Calculated properties

When monoclinic MoZrSe$_3$Te (Pm) is calculated with DFT-HSE06, the density of states within about 0.2 eV of the Fermi level is 0.366 states/eV per atom.

When pyrite-type GeN$_2$ (Pa$\bar{3}$) (-1% [111] uniaxial strain) is calculated with DFT-HSE06, the onset of strong absorption (10 per μm) is 5.213 eV, the reflectance at 589 nm is 17.04 %, the refractive index at 589 nm is 2.406, the extinction coefficient at 589 nm is 0.000, the refractive index at 193 nm is 3.029 and the extinction coefficient at 193 nm is 0.372.